Simulation summary

Compound; Symmetry; System; Functional; Remark; Result
TlY₂CsSe₄; P6̄m2; -; MS-B86bl; -; E_f -1.59 eV/atom
WLu₃Y₃O₁₂; R3; -; PBEsol; -; E_f -3.40 eV/atom
MgBaPO₄F; C2/c; -; PBEsol0; without LO-TO splitting; highest-frequency Γ mode without LO–TO splitting 1061 cm^-1
SnCdMgS₃; P3m1; -; PBEsol; -; "hole effective mass mh* harmonically averaged over directions 0.529 m_0; G_Hill 33.36 GPa; Hill Young's modulus EH 86.96 GPa; elastic stiffness c11 115.8 GPa; elastic stiffness c12 49.14 GPa"
NaBiTe2; R-3m; -; PET-MAD-S 1.6 (machine-learned potential); -; average volume per atom 33.1 Å^3/atom
GaRhLa; C2/m; same cell size and shape as LaCuGa; PBEsol; -; "mean density of states in a window of roughly ±0.2 eV centred on EF 0.760 states/eV per atom; direction-averaged Drude plasma frequency 3.652 eV; ρ × λ (directional average) 14.21 10⁻¹⁶ Ω m²"
In₂CrSbO₈; Cmmm; same cell size and shape as MoIn₂SbO₈; PBEsol+DMFT; -; "maximum long-time d-shell magnetic moment in the paramagnetic phase 1.152 μB; largest instantaneous d-shell magnetic moment 1.886 μB; quasiparticle mass enhancement factor m*/mb 3.490"
NbS₂F₂; P1̄; under an applied pressure of 2 GPa; r2SCAN+D3(BJ); without LO-TO splitting; highest-frequency Γ mode without LO–TO splitting 599 cm^-1
Ga₂Cu₂TiMg; P3̄m1; -; LDA+SOC; -; mean density of states in a window of roughly ±0.2 eV centred on EF 0.339 states/eV per atom
CrPb₂O₄; I4/mmm; -; LDA; -; magnetic moment per atom 0.28 μB per atom
MoTaSiC₃; P3m1; -; optB88-vdW; -; average volume per atom 12.5 Å^3/atom
RhWTi₂; P4/mmm; -; r2SCAN; -; "mean density of states in a window of roughly ±0.2 eV centred on EF 0.595 states/eV per atom; average band velocity magnitude at EF 3.999 10⁵ m/s; direction-averaged Drude plasma frequency 4.838 eV; Drude ħω_p (ab-plane component) 5.147 eV; ρ × λ (directional average) 11.03 10⁻¹⁶ Ω m²; resistivity–mean free path product in the basal plane 9.769 10⁻¹⁶ Ω m²"